According to SevenNet-l3i5 (machine-learned potential), CeAl4 in I4/mmm has a volume of 20.3 Å³ per atom.
At the DFT-PBE level, La2BiF2Cl in P4mm shows a volume of 23.2 Å³ per atom.